monoclinic PdSiS3 (C2/m); r2SCAN+rVV10; E_form: -0.69 eV/atom
orthorhombic AlHg2KS4 (I222), neutral mercury on the aluminum site, cell size N_atoms = 32; mBEEF; total spin moment ms of the cell: 0.998 Bohr magnetons; maximum site-projected spin moment: 0.126 Bohr magnetons
tetragonal Au5SiSb (P4/mmm), neutral gold on the silicon site, cell size N_atoms = 28; HSE; average DOS within approximately ±0.4 eV of the Fermi level: 0.249 states/eV per atom
Ag3CuAl2, (110) film, about 9 Å thick (on the ordered crystal's own axes), with Pt for the outermost Ag; GGA-PBEsol (remark: doubtful); average DOS within approximately ±0.2 eV of the Fermi level: 0.274 states/eV per atom
rhombohedral Sn3Ag2CuSb3 (R3); HSE (remark: doubtful: it includes the strain energy of another functional's geometry); E_form: 0.15 eV/atom
chalcopyrite GaAgS2, substitutional gold on the silver site, site fraction 1/8; r²SCAN; calculated widest band gap in the vicinity of the Fermi level: 1.332 eV; calculated HOMO-LUMO energy gap ΔEHL: 1.332 eV [experimental value: undoped GaAgS2 (chalcopyrite, I-42d): band gap 2.68 eV]
MoNi2Si3 (R3m), (11-20) surface, 7.5 Å film; r²SCAN; γ_surf: 1.93 J/m²
orthorhombic ScLaO3, substitutional phosphorus on the oxygen site (4-fold site), site fraction 1/24; LDA (remark: doubtful: it includes the strain energy of another functional's geometry); substitution energy E_sub: 8.30 eV
orthorhombic Hf2B3 (1 0 0) (Cmcm), 5.2 Å thick film; r²SCAN; γ_surf: 3.63 J/m²
trigonal YSb4Te7 (P-3m1), substitutional tin on the antimony site (3-fold site), site fraction 1/12; rVV10; average DOS within approximately ±0.4 eV of the Fermi level: 0.369 states/eV per atom
Mg4Ag2Au4InHg (P2/m); rev-vdW-DF2 (remark: doubtful: it includes the strain energy of another functional's geometry); E_form: -0.39 eV/atom
triclinic Ge5Si2C9 (P1), substitutional tin on the germanium site (site 2 of 5), site fraction 1/15; r²SCAN; cell parameter a: 2.876 Å; b-axis length: 6.063 Å; length of lattice vector c: 11.11 Å; average distance from the dopant site to its 3 nearest neighbors: 2.138 Å; change in cell volume per atom: 1.723 %